Simulation summary

low-density non-crystalline InGaZnO4 (mass density 5.53 g/cm³), In atom (with a share of the trapped electrons; neighbours O at 2.14, 2.16 and 2.18 Å; nearest metal Zn at 2.54 Å; 2.04 Å from the defect) at an O vacancy holding one H (charge -1; as H on metal; the missing O was bonded to 2 In, 1 Ga and 1 Zn; nearest metals Zn at 1.6 Å, In at 2.0 Å, In at 2.7 Å, Ga at 3.3 Å and Zn at 3.4 Å) | r2SCAN (remark: such values missed their lab check, which had only other elements; a learned potential made the glass; metals trap two of the electrons, and in HSE06 such forms are almost never as stable as charge +1; includes a lasting rearrangement of the glass) | ¹¹⁵In quadrupole coupling C_Q (eQV_zz/h): -480 MHz | asymmetry parameter η of the electric field gradient tensor: 0.16
am-In2O3, In atom (bonded to 5 O; to 6 O without the defect; 2.59 Å from the defect) at an O vacancy (charge +2; the missing O was bonded to 4 In; nearest metals In at 1.9 Å, In at 2.3 Å, In at 2.6 Å, In at 2.8 Å and In at 3.0 Å) | LAK on r²SCAN geometries (remark: such values missed their lab check, which had only other elements; a learned potential made the glass) | ¹¹⁵In quadrupole coupling C_Q (eQV_zz/h): -156 MHz
amorphous In-Ga oxide (In:Ga = 3:1), In atom (bonded to 6 O; 2.31 Å from the defect) at an O vacancy holding one H (charge +1; as H on metal; the missing O was bonded to 3 In and 1 Ga; nearest metals Ga at 1.8 Å, In at 2.3 Å, In at 2.4 Å, In at 2.8 Å and In at 3.7 Å) | HSE06 on r²SCAN geometries (remark: such values missed their lab check, which had only other elements; a learned potential made the glass) | ¹¹⁵In quadrupole coupling C_Q (eQV_zz/h): -364 MHz
amorphous oxide of In and Zn in the atomic ratio 2:1, In atom (bonded to 5 O; 3.77 Å from the defect) at interstitial H (charge +1; as a hydroxyl; nearest metals Zn at 2.4 Å, In at 2.7 Å, In at 2.7 Å, Zn at 2.8 Å and In at 2.9 Å) | LAK on r²SCAN geometries (remark: such values missed their lab check, which had only other elements; a learned potential made the glass; includes a lasting rearrangement of the glass) | ¹¹⁵In quadrupole coupling C_Q (eQV_zz/h): 230 MHz
amorphous In-Ga-Zn oxide (In:Ga:Zn = 2:2:1), In atom (bonded to 6 O at 2.16 to 2.30 Å), defect-free, quenched sample 5 | r²SCAN with semicore states (remark: such values missed their lab check, which had only other elements; a learned potential made the glass) | ¹¹⁵In quadrupole coupling C_Q (eQV_zz/h): -153 MHz
amorphous In-Ga-Zn oxide (In:Ga:Zn = 2:1:1), In atom (bonded to 5 O at 2.06 to 2.35 Å), defect-free, quenched sample 4 | r²SCAN with semicore states (remark: such values missed their lab check, which had only other elements; a learned potential made the glass) | ¹¹⁵In quadrupole coupling C_Q (eQV_zz/h): -316 MHz
amorphous phase of In-Ga-Zn-O with 5:1:3 cation stoichiometry, In atom (bonded to 6 O; to 5 O without the defect; 3.71 Å from the defect) at interstitial H (charge -1; as a hydroxyl; nearest metals In at 2.5 Å, In at 2.6 Å, In at 2.6 Å, In at 2.7 Å and Zn at 3.4 Å) | r2SCAN (remark: such values missed their lab check, which had only other elements; a learned potential made the glass; it may ionize in a larger cell; metals trap two of the electrons, and in HSE06 such forms are almost never as stable as charge +1; includes a lasting rearrangement of the glass) | ¹¹⁵In quadrupole coupling C_Q (eQV_zz/h): -203 MHz | asymmetry parameter η of the electric field gradient tensor: 0.49
amorphous In-Ga oxide (In:Ga = 1:2), In atom (bonded to 6 O; 3.93 Å from the defect) at an O vacancy (charge 0; the missing O was bonded to 1 In and 2 Ga; nearest metals Ga at 1.6 Å, Ga at 1.7 Å, In at 2.2 Å, In at 3.3 Å and Ga at 3.5 Å) | HSE06 on r²SCAN geometries (remark: such values missed their lab check, which had only other elements; a learned potential made the glass) | ¹¹⁵In quadrupole coupling C_Q (eQV_zz/h): -192 MHz
amorphous oxide of In and Ga in the atomic ratio 1:1, In atom (bonded to 6 O; 3.79 Å from the defect) at an O vacancy holding two H (charge +2; as one H on metal and a hydroxyl; the missing O was bonded to 2 In and 1 Ga; nearest metals Ga at 1.9 Å, In at 2.3 Å, In at 2.3 Å, Ga at 3.6 Å and In at 3.7 Å) | HSE06 on r²SCAN geometries (remark: such values missed their lab check, which had only other elements; a learned potential made the glass) | ¹¹⁵In quadrupole coupling C_Q (eQV_zz/h): -273 MHz
amorphous oxide of In and Zn in the atomic ratio 1:1, In atom (neighbours O at 2.12, 2.13, 2.15, 2.20 and 2.23 Å; nearest metal Zn at 3.11 Å; 3.04 Å from the defect) at interstitial H (charge +1; as a hydroxyl; nearest metals In at 2.6 Å, Zn at 2.6 Å, In at 2.7 Å, In at 2.9 Å and In at 3.0 Å) | LAK on r²SCAN geometries (remark: such values missed their lab check, which had only other elements; a learned potential made the glass; includes a lasting rearrangement of the glass) | ¹¹⁵In quadrupole coupling C_Q (eQV_zz/h): 318 MHz | asymmetry parameter η of the electric field gradient tensor: 0.20
amorphous In-Ga-Zn oxide (In:Ga:Zn = 3:1:1), In atom (bonded to 6 O at 2.11 to 2.23 Å), defect-free, quenched sample 4 | r²SCAN with semicore states (remark: such values missed their lab check, which had only other elements; a learned potential made the glass) | ¹¹⁵In quadrupole coupling C_Q (eQV_zz/h): 182 MHz
amorphous In-Ga-Zn oxide (In:Ga:Zn = 1:1:4), In atom (bonded to 5 O at 2.06 to 2.38 Å), defect-free, quenched sample 1 | r²SCAN with semicore states (remark: such values missed their lab check, which had only other elements; a learned potential made the glass) | ¹¹⁵In quadrupole coupling C_Q (eQV_zz/h): 155 MHz